Computed values

DFT-r2SCAN predicts that Au2InPtSr (space group Imm2) has an unscreened plasma frequency of 5.14 eV, an rms electron group velocity at EF of 7.61 ×10⁵ m/s, a product of resistivity and mean free path of 15.0 ×10⁻¹⁶ Ω m², a min. plasma freq. of 4.84 eV, a maximum Drude plasma frequency of 5.52 eV and a ρλ product along the best axis of 12.7 ×10⁻¹⁶ Ω m².

r2SCAN+rVV10 predicts that C9H11NO6S (space group P-1) has a 45 component of the elastic stiffness tensor in Voigt notation of -0.8 GPa, a 46 component of the elastic stiffness tensor in Voigt notation of 1.2 GPa and a 56 component of the elastic stiffness tensor in Voigt notation of -0.7 GPa.

r2SCAN with spin–orbit coupling gives Ba2HfMgSe5 (space group Cmc21) a valence-band spin splitting Δv of 6 meV, a valence-band spin-splitting constant of 0.15 eV Å and a conduction-electron spin splitting of 0.00 meV.

DFT-r2SCAN gives BiGa4Pd15 (space group P4/mmm) a ratio of absorption cross-section to particle volume for a small sphere suspended in water at wavelengths of 400 to 700 nm of 12 μm²/μm³ and a ratio of absorption cross-section to particle volume for a small sphere suspended in water at wavelengths of 700 to 1350 nm of 3.4 μm²/μm³.

DFT-r2SCAN predicts that GeRhSc (space group Pnma) has a compression modulus of 147 GPa.

r2SCAN+U predicts that Y2MgCrO6 (space group P-1) has a 11 component of the elastic stiffness tensor in Voigt notation of 234 GPa, a 12 component of the elastic stiffness tensor in Voigt notation of 130 GPa, a 13 component of the elastic stiffness tensor in Voigt notation of 122 GPa, a 22 component of the elastic stiffness tensor in Voigt notation of 329 GPa, a 23 component of the elastic stiffness tensor in Voigt notation of 107 GPa and a 33 component of the elastic stiffness tensor in Voigt notation of 243 GPa.

DFT-r2SCAN predicts that InRu2Sc8 (space group Imm2) has a CIELAB lightness L* of 77, an a* coordinate in CIELAB color space of 0.00, a color parameter b* of 1 and a C* (CIELAB color) of 1.

DFT-r2SCAN gives Sr2ZnF6 (space group P21/c) a hole effective mass mh* at 6° from [001] of 15 mₑ and a m*h,b of 22 mₑ.

r2SCAN+rVV10 predicts that In2NOSr6 (space group Fm-3m) has a calculated Eg^dir of 0.39 eV.

DFT-r2SCAN predicts that Hg(HF2)2 (space group Fddd) has a H–F nearest-neighbor distance of 1.14 Å and a Hg–F nearest-neighbor distance of 2.38 Å.

DFT-r2SCAN predicts that CoSi64 (space group R-3m) has a 3d orbital population per Co atom (occupied states) of 8.1, an occupied Co 3d band centre relative to the VBM of -2.19 eV, a 3p orbital population per Si atom (occupied states) of 2.8 and an occupied Si 3p band centre relative to the VBM of -4.04 eV.

DFT-r2SCAN gives Ac5O12Sn2 (space group C2/m) an average partial charge on actinium by Bader partitioning of 2.29 e, an average partial charge on tin by Bader partitioning of 2.50 e and an average partial charge on oxygen by Bader partitioning of -1.37 e.